First-principles data

CuRb2Se4Ta (Fddd, #70), (010)-oriented surface, film thickness 17.3 Å; DFT-r2SCAN; E_vac − E_VBM: 4.53 eV
CuInS2 (Pnma), (100) surface, 12.8 Å film; SOGGA; E_vac − E_VBM: 5.65 eV [measured: CuInS2 (I-42d): ionisation energy 5.05 eV]
MgO6Sn4Zn, neutral tin monovacancy (site 1 of 4) in a sheet, 36-atom simulation cell; r²SCAN+D3(BJ) (remark: doubtful); E_vac − E_VBM: 5.28 eV
SiTe (C2, #5), sheet, thickness of 2 layers; r²SCAN+D3(BJ); E_vac − E_VBM: 4.33 eV
InO4Ta (C2/m, #12), (001)-oriented surface, film thickness 6.6 Å; DFT-r2SCAN; E_vac − E_VBM: 8.30 eV
KZnP, (11-20) film, about 10 Å thick (on the ordered crystal's own axes); DFT-HSE06; E_vac − E_VBM: 4.04 eV
Al3As2GaP2 (P3m1, #156), (11-20)-oriented surface, film thickness 9.8 Å; DFT-PBEsol; E_vac − E_VBM: 5.46 eV
Se3Ti2 (R-3c, #167), (10-11)-oriented surface, film thickness 10.3 Å; HSEsol; E_vac − E_VBM: 5.24 eV
Mg5O6Zn (P-4m2, #115), (110)-oriented surface, film thickness 4.0 Å; DFT-HSE06; E_vac − E_VBM: 5.48 eV
Cu2HfSe4Tl2 (C2/m, #12), (010)-oriented surface, film thickness 7.7 Å; DFT-r2SCAN; E_vac − E_VBM: 5.16 eV
ClF2GeK (P21/m, #11), (010)-oriented surface, film thickness 5.9 Å; HISS; E_vac − E_VBM: 7.11 eV
MgZn3O4 (C2/m), (100) surface, 11.0 Å film; HSEsol; E_vac − E_VBM: 6.88 eV
PS3Zn (P-1, #2), sheet, layer number N = 1; DFT (LDA); E_vac − E_VBM: 6.42 eV
Cl6Na2Zr (R-3, #148), sheet, thickness of 4 layers; DFT (LDA); E_vac − E_VBM: 8.15 eV
AsGa4NP2 (Cm, #8), (010)-oriented surface, film thickness 9.3 Å; TASK; E_vac − E_VBM: 5.49 eV
KO3Ta (R-3, #148), (11-20)-oriented surface, film thickness 8.1 Å; rev-vdW-DF2; E_vac − E_VBM: 6.58 eV